Calculated properties

| Crystal | Case | Theory | Remark | Frequency of the lowest phonon-scattering resonance, sharp or broad, determined from scattering phase shifts [THz] |
|---|---|---|---|---|
| alpha-aluminum oxide | nitrogen interstitial defect (N_i), net charge -3 e | r²SCAN + T-matrix | not checked against measurements; the defect's scattering is probably a little low; a charged defect's resonance can depend on the cell's size | 5.4 |
| beta-gallium(III) oxide | rhodium atom occupying a gallium lattice site (RhGa), octahedral Ga site, neutral charge state | PBEsol (partly with r²SCAN force constants) + T-matrix | not checked against measurements | 5.0 |